First-principles data

According to LC-ωPBE-D3(BJ)/SMD//B3LYP-D4, the aqueous cleavage of the Ti-O bond of Ti(OSiH3)2(OH)-OSiH3 (a cluster model of a silicate of Ti) by acid hydrolysis with H3O⁺ (1 M etchant, +3 explicit H2O, hydrolytic cleavage) (remark: this method missed its lab check; includes the metal's uptake of water; the metal may hold too few waters; forms with a further bridge, which can be much lower, were left out) has a ΔGRC relative to isolated reactants (T = 25 °C) of 2.4 kJ mol⁻¹, a ΔG(separated reactants → TS) at 25 °C for Ti–O rupture of 53.9 kJ mol⁻¹ and a free energy of the product complex with respect to the isolated reactants at 25 °C of 33.4 kJ mol⁻¹.
According to DFT-r2SCAN, interstitial I in TaN (space group P-62m, no. 189) (most stable site, I takes a site of N and pushes that atom out, I next to 5 Ta and 5 N, host Ta/N displaced off the lattice sites, I taken from HI with release of H2) (remark: not checked against measurements; the small cell strains the interstitial, raising its energy) has a dissolution energy neglecting zero-point vibrations of 12.91 eV and a dissolution energy including zero-point vibrational energy of 12.95 eV.
According to HISS, Zn on Sn's site in rutile SnO2 (space group P42/mnm) (net spin 3 μB at charge +1 and 2 μB at charge 0) (remark: the same atoms are lower as another defect; such barriers missed their lab check, and real ones can be far lower) has a Marcus electron-capture barrier, q = +1 of 0.40 eV, a classical barrier to hole trapping by the defect in charge state 0, from configuration-coordinate curves of 0.00 eV and a Marcus activation energy for hole capture by the defect in charge state 0 of 0.00 eV.
At the ωB97M-V//r²SCAN+rVV10 level, the reaction H2(g) + Cl* → H* + HCl(g) (exchange with a surface group; the molecule's H atom bonds to the surface group's Cl atom, and the rest of the molecule stays on the surface) at a surface In atom on otherwise clean InSb(110) surface (with an H-terminated Sb neighbour, 1.80 nm² supercell) (remark: not checked against measurements) shows an adsorption energy before reaction (negative if bound) of -0.13 eV, an E_rxn (separated products vs. separated reactants) of 1.23 eV, a reaction energy excluding product desorption (separated reactants to adsorbed products) of 0.77 eV and a desorption energy of the gas-phase product of 0.46 eV.